Q: What does r2SCAN+rVV10 with HSE06 band edges give for R-3m AgScO2(01-12) on C2/c Y2SiO5(10-1)?
A: The valence-band offset (film minus the substrate) is 1.51 eV and the conduction-band offset (film minus the substrate) is -1.53 eV.

Task: estimate the DFT (r2SCAN) result for amorphous SiO2/HfO2 with an oxide layer of 50% Ca and 50% La (remark: a learned potential made the glass).
Answer: ΔV<sub>th</sub> -0.722 V, increase in stack thickness 2.47 angstrom and formation energy per cation from the crystalline oxide -0.635 eV

Q: What does r2SCAN+rVV10 give for an orthorhombic zinc silicon nitride (100)/orthorhombic silicon triboride (110) junction?
A: The W<sub>sep</sub> is 2.76 J/m2, the closest atomic contact across the interface is 1.50 angstrom and the interface dipole barrier is 0.140 eV.

Task: estimate the r2SCAN+rVV10 result for a cubic LaMg<sub>2</sub> (100)/cubic gallium phosphide (100) junction (remark: this method failed a lab check: work of separation).
Answer: W<sub>sep</sub> 2.28 J/m2

Q: What does r2SCAN+rVV10 give for P-6m2 LiPd(0001) on Cmce KO(111), fit 2 (remark: this method failed a lab check: work of separation)?
A: The W<sub>sep</sub> is 0.571 J/m2.

Task: estimate the r2SCAN+rVV10 with HSE06 band edges result for the orthorhombic zirconium monosilicide (010)/rhombohedral copper aluminum oxide (01-12) interface (remark: this method failed a lab check: a barrier's change between two metals on one substrate).
Answer: electron Schottky barrier 1.91 eV and hole Schottky barrier 1.58 eV

Task: estimate the HSE06 + SOC result for Si/Si0.53125Ge0.46875 on Si0.53125Ge0.46875(001).
Answer: conduction-band offset (second layer minus the first layer) 0.410 eV, valence-band offset (first layer minus the second layer) -0.250 eV, theoretical band gap of the first layer 0.814 eV and theoretical band gap of the second layer 0.975 eV

Task: estimate the r2SCAN+rVV10 with HSE06 band edges result for C2221 Y3TaO7(010) on Fd-3m Si(100), fit 2.
Answer: valence-band offset (film minus the substrate) -3.10 eV and conduction-band offset (film minus the substrate) 0.847 eV

Task: estimate the r2SCAN+rVV10 result for an orthorhombic chromium monoboride (010)/rhombohedral bismuth selenide (0001) junction (remark: this method failed a lab check: work of separation).
Answer: W<sub>sep</sub> 1.84 J/m2

Q: What does r2SCAN+rVV10 with HSE06 band edges give for the cubic Mo<sub>3</sub>Ga (100)/triclinic calcium pyrovanadate (100) interface (remark: this method failed a lab check: a barrier's change between two metals on one substrate)?
A: The electron Schottky barrier is 0.834 eV and the hole Schottky barrier is 3.68 eV.

Q: What does r2SCAN+rVV10 with HSE06 band edges give for the hexagonal InGaO<sub>3</sub> (11-20)/cubic beryllium telluride (110) interface?
A: The valence-band offset (film minus the substrate) is -3.40 eV and the conduction-band offset (film minus the substrate) is -2.49 eV.

Q: What does r2SCAN+rVV10 give for a tetragonal copper dialuminide (211)/orthorhombic Fe<sub>3</sub>Al<sub>2</sub>Si<sub>4</sub> (010) junction?
A: The W<sub>sep</sub> is 2.82 J/m2, the closest atomic contact across the interface is 2.39 angstrom and the ΔΦ (film relative to the substrate) is 0.172 eV.